Calculated properties

TaNbCN in P3m1, trigonal, Se_N center, with 25% selenium by MS2 (remark: doubtful: the average over energy may be far from the value at the Fermi level itself, and can even change the other way) → near-Fermi-level density of states (DOS, window half-width ≈ 0.4 eV) 0.449 states/eV per atom
ZnAl6 in R-3m, rhombohedral, V_Al^× center (site 1 of 3), 28-atom supercell by r2SCAN → near-Fermi-level density of states (DOS, window half-width ≈ 0.4 eV) 0.365 states/eV per atom
SnSi2Ge3 in P3m1, trigonal, V_Ge^× center (next to 4 Si), 24-atom simulation cell, with respect to the elemental phases by PBE → defect formation enthalpy ΔHf 2.37 eV
Ga3Al3As2Sb4 in P1, triclinic, Si_Sb center (site 2 of 4), 1 in every 8 substituted by LAK → calculated max. energy gap near EF 0.862 eV, calculated highest occupied to lowest unoccupied eigenvalue gap 0.000 eV
(001) Mg2ZnO3 surface in Immm, orthorhombic, 9.1 Å thick film by PBE+D3(BJ) → ionisation energy 4.40 eV
Ga3AlB2AsSb5 in Cm, monoclinic by PET-OMat-S (machine-learned potential) → modulus of rigidity (Hill average) 32.84 GPa, aggregate Young's modulus Y (VRH) 82.62 GPa, highest Γ-point phonon frequency of the simulation cell 500.4 cm-1, ΔE_mix vs. P1 Ga3Al3AsSb5 and P1 Ga3B3AsSb5 30.19 meV atom⁻¹
SnSSe in C2/m, monoclinic, two-dimensional crystal, 2L by PBEsol+D3(BJ) → ionisation energy 6.15 eV
InSn3 in Fm-3m by PBEsol (remark: doubtful) → near-Fermi-level density of states (DOS, window half-width ≈ 0.4 eV) 0.571 states/eV per atom
(001) TiGeSi surface in C2/c, monoclinic, 6.5 Å thick film by PBE → surface energy per unit area 1.69 J m⁻²
(101) Bi2O2Te surface in I4/mmm, tetragonal, 11.5 Å thick film by r2SCAN (remark: doubtful: it includes the strain energy of another functional's geometry) → surface energy per unit area 0.44 J m⁻²
(11-20) HgGeNAs surface in P3m1, trigonal, 3.9 Å thick film by PBEsol+D3(BJ) → electron affinity χ 3.58 eV
SrInCdSb2 in P3m1, trigonal by MACE-MPA-0 (machine-learned potential) → heat of formation -0.45 eV/atom